Simulation summary

Compound & Case & Functional & Remark & Result \\
\hline
amorphous In-Ga oxide (In:Ga = 2:1) & O atom (bonded to 2 In and 2 Ga; 3.66 Å from the defect) at an O vacancy holding one H (charge +1; as H on metal; the missing O was bonded to 3 In and 1 Ga; nearest metals In at 2.1 Å, Ga at 2.1 Å, In at 2.4 Å, In at 2.6 Å and In at 3.3 Å) & r²SCAN & such values missed their lab check; a learned potential made the glass & ¹⁷O QCC (C_Q) -1.97 MHz; electric field gradient asymmetry parameter 0.84 \\
acidic hydrolysis of Si(OH)F2-F with H3O⁺ in aqueous solution (Si–F bond scission) & 3 extra explicit H2O, [etchant] = 1 M, associative pathway & ωB97M-V/SMD//B3LYP-D4 & this method missed its lab check; probably too high, as the hydronium must stay beside the bond & electronic energy of the exit-channel complex relative to the separated-reactant asymptote -5.3 kJ mol⁻¹ \\